DFT results

interstitial H near the interface of amorphous Al2O3 on amorphous InGaZnO4, 1.7 Å into the amorphous InGaZnO4 from interface 2, bonded to 1 O at charge +1, bonded to 1 In at charge -1 by r²SCAN (remark: one site in one model; one charge is only metastable; the glass itself may hold the carrier; the same calculation in HSE06 missed its lab check) → (+1/-1) charge transition level above the VBM of amorphous InGaZnO4 2.38 eV
a-MgSiO3, one H2 molecule, at the migration bottleneck of one glass model, inside a ring with 2 Mg, 3 Si and 5 O members, centred 1.98 Å from the nearest atom before gas insertion, tightest contact 1.96 Å from guest H to host O by transition-state theory on r²SCAN+rVV10 (remark: not checked against measurements; a learned potential made the glass; bonds of the glass change; uncertain by an order of magnitude or more; a real film may be far more permeable) → log₁₀[P/(mol m⁻¹ s⁻¹ Pa⁻¹)] (that cell, dilute gas, 25 °C) -31.9, log₁₀[P/(mol m⁻¹ s⁻¹ Pa⁻¹)] (that cell, dilute gas, 200 °C) -25.2, log₁₀[P/(mol m⁻¹ s⁻¹ Pa⁻¹)] (that cell, dilute gas, 400 °C) -21.7, log₁₀[P/(mol m⁻¹ s⁻¹ Pa⁻¹)] (that cell, dilute gas, 900 °C) -18.2
SiH3/α-cristobalite SiO2(101), surface groups: 2.4 OSiMe3 nm⁻² + 2.4 OH nm⁻², coverage 0.61 per nm², reacted: split into SiCH5 (with CH3 from the surface, unbound) and H (on Si), 1 Si-H bond opened by RPBE-D3//r²SCAN+rVV10 (remark: not checked against measurements; one of several forms of this termination; other products may be lower) → reactive adsorption energy E_ads vs. gas-phase adsorbate (more negative = stronger binding) -0.25 eV
α-silicon nitride (No. 159), P-for-Si substitution, substitutional on Wyckoff letter c (multiplicity 6), nitrogen coordination number 4, mean neighbour distance 1.73 Å by G0W0 from r²SCAN + r²SCAN relaxation energies (remark: the host's gap may be too narrow; not converged with the cell's size; not checked against measurements) → (+/−) charge transition level above the VBM 4.63 eV
Al4Ca (No. 139), Al antisite on the Ca site by r²SCAN + dilute-defect thermodynamics (remark: not checked against measurements) → effective formation energy at 300 °C in the stoichiometric crystal 1.05 eV, apparent defect formation energy at 300 °C, 0.2 at.% excess Al 0.09 eV, apparent defect formation energy at 300 °C, 0.2 at.% excess Ca 3.89 eV
silicon (100) surface in the 2×1 reconstruction with one chlorine atom bonded to each dimer atom, O atom (in H2O, which has no bond to the surface; bonded to 2 H; donating an H bond to Cl) of reacted H2O2 (split into H2O (with no bond to the surface) and O (on Si)), areal coverage of 0.85 per square nanometer by PBEsol ΔSCF on r²SCAN+rVV10 geometries (remark: other products may be lower) → O 1s XPS peak position on a binding-energy scale zeroed at the adsorbate-free surface's vacuum level and calibrated with one measured line 537.98 eV
a-HfO2, one N2 molecule, diffusion bottleneck in a single cell, its center 1.59 Å from the closest atom of the guest-free glass, closest contact d(N–Hf) = 2.22 Å by r²SCAN+rVV10 (remark: not checked against measurements; a learned potential made the glass; bonds of the glass change; for the intact gas, which may also react with the glass; the gas only turns or shifts at the saddle; a lower path may be missing) → gas permeation barrier, taken as the maximum insertion energy along the easiest path through the glass with respect to the free gas 4.71 eV, bottleneck energy of the easiest diffusion path through the glass, relative to the most stable site 3.53 eV, change in the permeation barrier due to zero-point motion 0.09 eV
gaseous B(CF3)3, name: tris(trifluoromethyl)borane by ωB97M-V//ωB97X-D3(BJ) → contribution of fluorine 2p atomic orbitals to the molecular orbital that loses an electron on vertical ionization 55 %, contribution of boron 2p atomic orbitals to the molecular orbital that loses an electron on vertical ionization 21 %, contribution of carbon 2p atomic orbitals to the molecular orbital that loses an electron on vertical ionization 15 %, contribution of carbon 2s atomic orbitals to the molecular orbital that loses an electron on vertical ionization 5 %, residual weight of the vertically ionized orbital after projecting out the occupied free-atom shells 4 %, RMS radius of the orbital vacated by vertical ionization 2.0 Å
(100) HfF4, ligand transfer F* + Al(CH3)3 → CH3* + AlF(CH3)2, which hands CH3 to a top Hf atom (originally bonded to 6 F), 1.52 nm² supercell by r²SCAN+rVV10 → C-Hf distance of the newly formed bond in the product 2.16 Å
non-crystalline In–Ga–Zn oxide with [In]:[Ga]:[Zn] = 2:1:2, In atom (bonded to 6 O; 3.74 Å from the defect) at an O vacancy (charge +2; the missing O was bonded to 3 In and 1 Zn; nearest metals In at 2.1 Å, Zn at 2.1 Å, In at 2.3 Å, In at 2.7 Å and In at 3.3 Å) by r²SCAN (remark: such values missed their lab check, which had only other elements; a learned potential made the glass) → ¹¹⁵In NQCC (C_Q) 178 MHz, asymmetry ηQ of the quadrupole coupling tensor 0.80
Zr2Ag (No. 139), relaxed using the r2SCAN functional by LAK → ρ₀λ product along a (constant mean free path approximation) 18.5 ×10⁻¹⁶ Ω m², product of bulk resistivity and electron mean free path for current along c, with constant mean free path 17.4 ×10⁻¹⁶ Ω m², resistivity × mean free path (constant MFP, based on direction-averaged conductivity) 18.1 ×10⁻¹⁶ Ω m²
AlMe2Cl adsorbed on AlN(10-10), with one F on each top Al and one H on each top N, adsorbed as the whole molecule, 1.08 per square nanometre by ωB97M-V//r²SCAN+rVV10 (remark: not checked against measurements) → energy of adsorption from one-half of an isolated [(CH3)2AlCl]2 molecule -0.50 eV
a-In-Zn-O (cation ratio In:Zn = 1:3), H atom (of a hydroxyl; nearest O at 1.030 and 1.49 Å; its O has Zn at 1.95 Å (which has 4 O), Zn at 1.98 Å (4 O), In at 2.28 Å (4 O)) at interstitial H (charge -1; as a hydroxyl; nearest metals Zn at 2.3 Å, Zn at 2.3 Å, Zn at 2.4 Å, Zn at 2.5 Å and Zn at 2.7 Å) by LAK on r²SCAN geometries (remark: such values missed their lab check, which had only other elements; a learned potential made the glass; it may ionize in a larger cell; metals trap two of the electrons, and in HSE06 such forms are almost never as stable as charge +1; includes a lasting rearrangement of the glass) → ²H quadrupole coupling constant C_Q 0.127 MHz, asymmetry ηQ of the quadrupole coupling tensor 0.11
perovskite (SrTiO3)_8 containing 4 substitutional Ba at Sr positions, one quasi-random cell, (001) film at +2% biaxial strain, space group Ama2, pseudocubic axes a ≤ b by PBEsol on r²SCAN+rVV10 geometries (remark: not checked against measurements; for one orientation of the dopants) → site-averaged aa component of the Sr Born effective charge tensor 2.61 e, average Born effective charge of Sr along the b axis 2.61 e, average c-axis Born charge of strontium 2.56 e, site-averaged aa component of the Ba Born effective charge tensor 2.81 e, average Born effective charge of Ba along the b axis 2.81 e, average c-axis Born charge of barium 2.71 e
non-crystalline In–Ga–Zn oxide with [In]:[Ga]:[Zn] = 1:3:2, O atom (bonded to 1 Ga and 2 Zn; 3.71 Å from the defect) at interstitial H (charge +1; as a hydroxyl; nearest metals Ga at 2.5 Å, In at 2.6 Å, Zn at 2.7 Å, Ga at 2.9 Å and Ga at 3.3 Å) by r²SCAN (remark: such values missed their lab check; a learned potential made the glass) → C_Q(¹⁷O) 5.08 MHz, asymmetry ηQ of the quadrupole coupling tensor 0.28
non-crystalline In–Ga–Zn oxide with [In]:[Ga]:[Zn] = 2:1:3, O atom (bonded to 1 In, 1 Ga and 1 Zn at 1.82 to 2.17 Å), quenched structure 2, no defects by HSE06 on r²SCAN geometries (remark: such values missed their lab check; a learned potential made the glass; the sign means little, as η is near 1) → C_Q(¹⁷O) 3.85 MHz
anatase-phase TiO2 with 4 In substituted for Ti and 2 O atoms removed in a cell of 8 formula units, most stable configuration found, cell and ions fully relaxed, C2/m symmetry, ideal anatase axes (a ≤ b) by PBEsol on r²SCAN+rVV10 geometries (remark: not checked against measurements; the anatase cell is partly reconstructed) → site-averaged aa component of the O Born effective charge tensor -2.26 e, average Born effective charge of O along the b axis -2.40 e, average c-axis Born charge of oxygen -2.49 e
otherwise clean AlAs(110), reaction PH3(g) + CH3* → PH2* + CH4(g) (exchange with a surface group; the molecule's H atom bonds to the surface group's C atom, and the rest of the molecule stays on the surface) at a surface Al atom, a neighbouring As bears H, 1.36 nm² cell by transition-state theory on RPBE//r²SCAN+rVV10 (remark: not checked against measurements) → decadic logarithm of the rate per available site in 1/s, from the gas phase over the barrier, at 1 Torr and 400 °C -3.7, decadic logarithm of the rate per available site in 1/s, from the gas phase over the barrier, at 1 Torr and 550 °C -2.7, decadic logarithm of the rate per available site in 1/s, from the gas phase over the barrier, at 1 Torr and 700 °C -1.9, lg(k/s⁻¹), adsorbed state → TS, at 400 °C 3.7, lg(k/s⁻¹), adsorbed state → TS, at 550 °C 5.2, lg(k/s⁻¹), adsorbed state → TS, at 700 °C 6.2
tetragonal polymorph of Hf0.5Zr0.5O2 (P42/nmc) with titanium replacing 12.5% of the host cations, relaxed lattice parameters and positions (zero stress), one Hf14Zr14Ti4O64 SQS, no configurational averaging by HSE (remark: not checked against measurements; the tetragonal cell is distorted, and is tetragonal only on average) → calculated energy band gap (counting any defect levels) 4.9 eV
tantalum nitride (TaN) (No. 189), neutral Ta vacancy defect by PBEsol on r²SCAN geometries (remark: not checked against measurements) → formation energy with μ_Ta = E_bulk(Ta) 2.95 eV
bilayer of MoSSe (S-Mo-Se from the bottom) on MoSSe (Se-Mo-S from the bottom) midway between AbA BcB and AbA CaC stacking, site order: bottom to top, uppercase = anion by HSE06-D3(BJ) on r²SCAN+rVV10 geometries (remark: not checked against measurements; sensitive to the layer spacing, which this method didn't relax) → energy difference ΔE with respect to the AbA BcB stacking order 26.93 meV per unit cell
LaAlO3 with the perovskite structure, (001) film at +2% biaxial strain, space group Imma, pseudocubic axes a ≤ b by DFT-LDA (remark: the same calculation in PBEsol on the r2SCAN+rVV10 structure missed its lab check) → ε∞ along a 4.79, high-frequency dielectric constant along b 4.79, high-frequency dielectric constant along c 4.66
c-indium oxide, O self-interstitial, charge +1, spin 1/2, about C1 symmetry, nucleus: In with 5 O at 2.07 to 2.20 Å, 2.92 Å from the atom with the most spin by HSE (remark: the isotropic part lacks core polarization) → isotropic part of the ¹¹⁵In hyperfine interaction -4.08 MHz, axial hyperfine parameter b for indium-115 (with A∥ = a + 2b) 1.74 MHz
elementary step CH2C(O)CHCCH* + * → CH2CCHCCH* + O* on Mo(110) by rev-vdW-DF2 (remark: not checked against measurements) → reaction energy E_rxn, non-interacting separate adsorbates -1.34 eV